YFeF5 (C2/c) by r²SCAN+U shifted to the HSE06 gap → real part of the refractive index for E ∥ b at 589 nm 1.48, refractive index at 7° from [001] at a wavelength of 589 nm 1.48, n (λ = 589 nm, E nearly ⊥ bc) 1.49
Sr9H14O2 (P-3) by r2SCAN → number of 2p electrons per oxygen atom in filled states 5.4, barycentre of the filled part of the O 2p band referenced to the valence band edge Ev -1.03 eV, number of 1s electrons per hydrogen atom in filled states 1.6, barycentre of the filled part of the H 1s band referenced to the valence band edge Ev -1.08 eV
rhombohedral Eu2BN2Br (R-3m) by r2SCAN → modulus of the boron nuclear quadrupole coupling e²Qq/h 3.46 MHz, highest nuclear quadrupole resonance frequency of boron 1.73 MHz, electric field gradient Vzz at N -0.43 ×10²¹ V/m², N-site field-gradient asymmetry parameter 0.00, modulus of the nitrogen nuclear quadrupole coupling e²Qq/h 0.212 MHz, highest nuclear quadrupole resonance frequency of nitrogen 0.159 MHz
monoclinic iridium(III) iodide (IrI3) (C2/m) by r²SCAN+rVV10 → E_form -0.2 eV/atom
orthorhombic Sn2Ca3Sr (Pmc2_1) by r2SCAN → elastic shear modulus 20.4 GPa, Young's modulus E 50.7 GPa, Poisson's ratio (μ) 0.24, D_calc 3.67 g/cm³, hydrostatic bulk modulus 32.3 GPa, AU 0.23
ZrFeB4 (Cmmm) by r2SCAN → C11 616 GPa, C12 94.5 GPa, C13 78.7 GPa, C22 569 GPa, C23 75.5 GPa, C33 380 GPa
orthorhombic Al16Pt9Ce2 (Immm) by r2SCAN → number of 3p electrons per aluminum atom in filled states 2.1, mean energy of the filled aluminum 3p states measured from the Fermi level -4.13 eV
tetragonal Ru5GeSi4 (P4/mmm) by r2SCAN → ħω_p 5.53 eV, r.m.s. Fermi speed 10.5 ×10⁵ m/s, ρ0 × λ 17.6 ×10⁻¹⁶ Ω m², lowest plasma frequency ωp 5.05 eV, plasma frequency along the direction where it is highest 5.75 eV, resistivity–mean free path product along the best axis 16.5 ×10⁻¹⁶ Ω m²
rhombohedral GaHf2C (R3m) by r2SCAN → average interband ε₂ between 800 and 2500 nm 26
monoclinic TiNaRb2Cl6 (C2/m) by HSE06 → calculated Eg^dir 2.84 eV
orthorhombic PdIrGe2 (Pmc2_1) by r2SCAN → ħω_p 3.67 eV, r.m.s. Fermi speed 7.24 ×10⁵ m/s, ρ0 × λ 27.1 ×10⁻¹⁶ Ω m², lowest plasma frequency ωp 2.58 eV, plasma frequency along the direction where it is highest 5.02 eV, resistivity–mean free path product along the best axis 14.5 ×10⁻¹⁶ Ω m²
orthorhombic CuAsSe (Pbcn) by r2SCAN → calculated Eg^dir 0.08 eV
Co2ZrSn (P63/mmc) by r2SCAN → electronic DOS at the Fermi energy 0.48 per eV per atom
triclinic Ni3Na2O6 (P-1) by HSE06 → calculated band gap 0.1 eV
monoclinic Zn2Rb2Te2S (C2/m) by HSE06 → calculated Eg^dir 2.68 eV, calculated band gap with SOC 2.25 eV, calculated lowest direct energy gap with spin–orbit effects 2.57 eV
tetragonal Pd6TiSr (P4/mmm) by r2SCAN → electronic DOS at the Fermi energy 0.43 per eV per atom